compound, symmetry, case, method, remark, result
B3 O12 Pa1 Ta2, "Fddd, no. 70", -, r²SCAN, -, E_f -3.01 eV per atom
Ag1 Cd1 Nb1 O6 Ti1, "R3, no. 146", (10-11) surface plane, r²SCAN, -, surface energy per unit area 1.05 J m⁻²
MgCdSb2, P21/c, temperature: 300, "derived from AMSET without the carriers' screening of phonons (r²SCAN's bands fitted to HSE06's, with spin-orbit coupling), and from the phonons' Boltzmann equation (r²SCAN+rVV10)", -, peak n-type ZT at 600 K with the lattice thermal conductivity scaled from 300 K 1.69
sodium calcium nitride Na5Ca2N, "R-3m, no. 166", -, r²SCAN, -, E_compound − E_competing phases 6 meV/atom
lithium beryllium tin telluride Li2BeSnTe4, "Pc, no. 7", -, "Meep, on r²SCAN+rVV10 with the gap of HSE06", -, wire-grid polarizer extinction ratio at 248 nm 48.8 dB; transmittance of the wire-grid polariser at a wavelength of 248 nm 41 %
La6 O16, "C2/m, no. 12", -, r²SCAN+rVV10, without LO-TO splitting, highest-frequency Γ mode without LO–TO splitting 1182 cm⁻¹
BePdSe2, P42/mmc, (114) surface, r²SCAN, -, surface energy per unit area 0.68 J m⁻²
Ba2 O8 P2 Pd1, "C2/m, no. 12", -, r²SCAN, -, bulk modulus B_0 67 GPa
intermetallic FePd2Be15, "P3m1, no. 156", (01-11) surface plane, GGA-PBEsol, -, surface energy per unit area 2.50 J m⁻²
magnesium titanium boride Mg2TiB6, "Pbam, no. 55", (0 2 1) surface plane, r²SCAN, -, workfunction 3.88 eV
lead tin oxide PbSn2O6, "P4_2/mnm, no. 136", -, HSE, -, calculated bandgap energy 1.69 eV
copper gold aluminum telluride CuAuAl2Te4, "I-4, no. 82", -, HSE, -, calculated bandgap energy 1.74 eV